First-principles data

r2SCAN predicts that BaZnAl2S5 in No. 33 has a calculated E_gap of 3.52 eV.